Task: estimate the PBEsol result for the (110) facet of Hf3SiC in Cmcm, no. 63 (thickness t = 6.5 Å).
Answer: density of states within about 0.2 eV of the Fermi energy 0.770 states/eV per atom

Task: estimate the HSE06 result for the (010) facet of ordered Zr0.5Ti1.5N in Amm2, no. 38 (thickness t = 3.5 Å).
Answer: density of states within about 0.2 eV of the Fermi energy 0.585 states/eV per atom

Task: estimate the AM05 result for the (100) facet of CoPtCu2 in I4/mmm, no. 139 (thickness t = 3.6 Å).
Answer: density of states within about 0.2 eV of the Fermi energy 1.742 states/eV per atom, spin polarisation near the Fermi level -81.04 % and largest single-site spin moment (m_max) 2.026 μ_B

Task: estimate the PBEsol result for the (100) facet of Ti2RuNiGe2 in Pmn21, no. 31 (thickness t = 5.7 Å) (remark: doubtful: the cells may differ in a second way, such as a distortion that only some of them made, so their differences needn't come from the stated change).
Answer: density of states within about 0.2 eV of the Fermi energy 0.644 states/eV per atom